Calculated properties

- In3Ga2Sn3 (Immm, orthorhombic): DFT (r2SCAN) ΔE_f 0.13 eV per atom
- Ge2AsS2 (C2/m, monoclinic): r2SCAN+rVV10 ΔE_f -0.07 eV per atom
- La5CoGe2 (Pnma): DFT (r2SCAN) ΔE_f -0.60 eV per atom
- bromine (Br) (Cmce, orthorhombic): r2SCAN+rVV10 ΔE_f 0.00 eV per atom